Calculated properties

a-Si0.93Ba0.07O0.965N0.643 by r2SCAN+rVV10 (remark: a learned potential made the glass; this method failed its lab check; its conductivities tend to be low) => harmonic (Allen-Feldman) thermal conductivity at 100 K 0.383 W m-1 K-1, harmonic (Allen-Feldman) thermal conductivity at 150 K 0.580 W m-1 K-1, harmonic (Allen-Feldman) thermal conductivity at 200 K 0.727 W m-1 K-1, harmonic (Allen-Feldman) thermal conductivity at 250 K 0.837 W m-1 K-1, harmonic (Allen-Feldman) thermal conductivity at 400 K 1.04 W m-1 K-1, harmonic (Allen-Feldman) thermal conductivity at 500 K 1.11 W m-1 K-1